First-principles data

Ge5Si (space group P21) was studied in DFT-PBEsol, where its average volume per atom equals 19.9 Å³/atom.
Au_Ru in Ga3Rh2Ru (space group P-3m1) (25% Au-doped) was studied in mTASK, where its near-Fermi-level density of states (DOS, window half-width ≈ 0.4 eV) equals 0.285 states/eV per atom.
Hf2BN (space group Cmcm) was studied in DFT-HSE06, where its near-Fermi-level density of states (DOS, window half-width ≈ 0.4 eV) equals 0.237 states/eV per atom.
Within DFT-HSE06, Al4Cu2Ir2Ru (space group I-4m2) (remark: doubtful: it includes the strain energy of another functional's geometry) is found to have a heat of formation of -0.02 eV per atom.
Within DFT-PBEsol, the Fe4MnHf5(110) surface (space group P4/mmm) (t_film = 8.8 Å) is found to have a surface energy of 2.47 J m-2.
Te_Zn in orthorhombic ZnCu2SiS4 (1 out of 4) was studied in r2SCAN+SOC (remark: doubtful: it includes the strain energy of another functional's geometry), where its substitutional energy equals 3.69 eV.
TiTa5Ni2 (space group P-4m2) was studied in DFT-HSE06, where its stiffness matrix element C33 equals 397.6 GPa, its stiffness matrix element C44 equals 78.86 GPa, its highest phonon frequency at q = 0 for the cell used in the calculation equals 361.6 cm^-1, its Voigt-Reuss-Hill Poisson ratio ν_VRH equals 0.284, its polycrystalline longitudinal elastic wave velocity v_l equals 4.974 km s⁻¹ and its aggregate shear-wave velocity V_S equals 2.731 km s⁻¹.
the SrN(110) surface (space group C2/m) (t_film = 9.0 Å) was studied in optB88-vdW, where its vacuum work function equals 1.18 eV.
Nb_Cr in Ag2Cr2SbS6 (space group C2/m) (1 out of 6) was studied in DFT-r2SCAN, where its lattice parameter along the a axis equals 6.403 Å, its length of lattice vector b equals 10.90 Å, its c equals 7.567 Å, its mean dopant–neighbour distance over the 6 closest atoms equals 2.487 Å and its change in cell volume per atom equals 2.105 %.
Within DFT-PBEsol, the Pd7V(100) surface (space group I4/mmm) (t_film = 9.7 Å) is found to have a vacuum work function of 4.97 eV.
Within DFT-PBEsol, the ordered In0.5Al0.5Se(11-20) surface (space group R3m) (t_film = 9.3 Å) is found to have an EA of 4.18 eV.
Within DFT-PBEsol, Ni_Cu in CuCo2MnN (space group P2/m) (1 out of 6) is found to have a near-Fermi-level density of states (DOS, window half-width ≈ 0.4 eV) of 0.950 states/eV per atom, a spin polarization near E_F of -21.48 %, a net μ_spin per cell of 26.84 μ_B and a maximum local spin moment of 2.169 μ_B.
Al2O3 (space group C2/c) was studied in LAK (remark: doubtful: it includes the strain energy of another functional's geometry), where its heat of formation equals -3.21 eV per atom. In experiments on Al2O3 (phase not stated), the formation enthalpy is -1676 kJ/mol (298.15 K).
the ordered In0.8Ga0.2As0.4Sb0.6(100) surface (space group I-4m2) (t_film = 4.4 Å) was studied in DFT-HSE06, where its EA equals 3.99 eV.
Within r2SCAN+D3(BJ)-ATM, N_O (site 1 of 2) in 9R-RuBaO3 (space group R-3m) (1 out of 18) (remark: doubtful: it includes the strain energy of another functional's geometry) is found to have a substitutional energy of 2.32 eV.
Ge substituting for Mo in MgMoN2 (space group P63/mmc) (25% Ge) was studied in DD-r2SCANH, where its computed widest band gap in the vicinity of the Fermi level equals 1.274 eV and its computed energy gap between occupied and unoccupied states equals 1.274 eV.
Within Stillinger-Weber (force field), ordered HgS0.25Se0.75 (space group Amm2) is found to have a compression modulus of 55 GPa.
Cd_i (q = 0) in ordered CdS0.875Se0.125 (space group R3m) (supercell size: 48 atoms, reference: pure elements) was studied in DFT (LDA) (remark: doubtful: it includes the strain energy of another functional's geometry), where its energy of formation equals 1.87 eV.
ordered SrBiCuS2Te0.5Se0.5 (space group Amm2) was studied in DFT-r2SCAN, where its reciprocal of the direction-averaged inverse hole effective mass equals 0.658 m0.
Within DFT-PBEsol, Tl2PdNaF6 (space group I4/mmm) is found to have a heat of formation of -1.76 eV per atom.
Within MVS, the (100) surface of BaRh2GaAs (space group I4mm) (8.4 Å film) is found to have a vacuum work function of 3.77 eV.
Within v2-sregTM, Bi_Sb in La3CSb (space group P63/mmc) (1 out of 6) is found to have a near-Fermi-level density of states (DOS, window half-width ≈ 0.4 eV) of 0.819 states/eV per atom.
Within PBEsol+DMFT, a neutral W-on-Ta antisite (next to 12 Co, 3 Ta and 1 W) in Ta2NbWCo8 (space group P3m1) (36-atom cell) is found to have a largest screened d-shell local moment in the paramagnetic phase of 0.409 μ_B and a largest instantaneous d-shell moment m_inst of 1.747 μ_B.
The (010) surface of CdZnTe2 (space group Pmc21) (7.7 Å film) was studied in DFT (LDA), where its IP equals 5.48 eV.